Tl2Ti2O7 in P21 by Meep, on r2SCAN with the gap of HSE06 => ER of the wire-grid polarizer (WGP) at 248 nm 50.7 dB, WGP transmittance at 248 nm 41 %
rhombohedral AgCu3O2 in R-3m, temperature: 600, bands: hse06, carriers: holes, doping: 19 by phonons at Γ and the response to a field (r2SCAN+U) => static dielectric constant ε_s (AMSET input) 8.4, effective energy of the polar optical phonons 24 meV